Calculated properties

| crystal | system | method | remark | ¹⁷O quadrupole coupling C_Q (eQV_zz/h) [MHz] |
|---|---|---|---|---|
| amorphous InGaZnO4 (cooled at 270 K/ps) | O atom (bonded to 1 In, 1 Ga and 1 Zn; 3.10 Å from the defect) at interstitial H (charge +1; as a hydroxyl; nearest metals Zn at 2.5 Å, Zn at 2.5 Å, In at 2.7 Å, Ga at 3.0 Å and Ga at 3.0 Å) | HSE06 on r²SCAN geometries | such values missed their lab check; a learned potential made the glass | 6.37 |